Computed values

We ran DFT (PBE) on TaTi2Ge2Si4 in P2, #3 and found that its mean Ta–neighbor distance (10 nearest neighbors) is 2.733 Å and its mean Ti–neighbor distance (10 nearest neighbors) is 2.720 Å.